formula  space group  theory  result
calcium phosphide CaP  P-62m, hexagonal  DFT-HSE06  calculated E_gap 1.00 eV
intermetallic SrPtGa  P2_13, cubic  DFT-r2SCAN  shortest Pt–Ga bond length 2.44 Å; shortest Sr–Pt bond length 3.15 Å
CaTi2Ir2  I4/mmm  DFT-r2SCAN  shortest Ti–Ir bond length 2.54 Å; shortest Ca–Ir bond length 3.26 Å
Tl3CrSb2Se6  C2/m  r2SCAN+rVV10  VBM offset between the two spin channels 0.26 eV; opposite-spin conduction band edge above the CBM 0.24 eV
intermetallic IrIn3  P4_2/mnm, tetragonal  DFT-r2SCAN  formation enthalpy -0.27 eV atom⁻¹
intermetallic Hf6AuAl2  P-62m, hexagonal  DFT-r2SCAN  Hf 5d orbital occupancy per atom 3.1; centroid of the occupied Hf 5d PDOS (EF = 0) -1.67 eV; Au 5d orbital occupancy per atom 9.3; centroid of the occupied Au 5d PDOS (EF = 0) -6.08 eV; Al 3p orbital occupancy per atom 2.4; centroid of the occupied Al 3p PDOS (EF = 0) -2.39 eV
calcium palladium antimonide Ca8Pd2Sb  C2/m, monoclinic  DFT-r2SCAN  shortest Ca–Pd bond length 2.98 Å; shortest Ca–Sb bond length 3.28 Å
HfCo4As2  P42/mnm  DFT-r2SCAN  mean Hf Bader volume 13.7 Å³; mean Co Bader volume 11.2 Å³; mean As Bader volume 16.9 Å³
intermetallic Sr2Ir2In3  C2/m, monoclinic  DFT-r2SCAN  C46 1.6 GPa
SrBr2·2H2O  C2/c, monoclinic  DFT-r2SCAN  absolute value of eQV_zz/h at the oxygen nucleus 8.32 MHz; highest NQR transition frequency for O 2.27 MHz; Vzz at the Br nucleus -3.77 ×10²¹ V/m²; η of the EFG at Br 0.94; absolute value of eQV_zz/h at the bromine nucleus 28.1 MHz; highest NQR transition frequency for Br 16.0 MHz
intermetallic Ba2SrPd  Immm, orthorhombic  r2SCAN+rVV10  plasma frequency 1.82 eV; rms electron group velocity at EF 3.55 ×10⁵ m/s; bulk resistivity × electron mean free path 56.0 ×10⁻¹⁶ Ω m²; lowest Drude plasma frequency 1.77 eV; largest principal plasma frequency 1.85 eV; resistivity × MFP along the best axis 52.9 ×10⁻¹⁶ Ω m²
C10H12CdO8  C2/c, monoclinic  r2SCAN+rVV10  C11 50.1 GPa; C12 18.4 GPa; C13 11.8 GPa; C22 29.2 GPa; C23 18.2 GPa; C33 26.0 GPa